Computed values

Mg2ZnN2 (I4/mmm) was studied in PBE, where its E_f equals -0.61 eV per atom.
rhombohedral Nb2CSi (R-3m) was studied in PBEsol, where its E_f equals -0.49 eV per atom.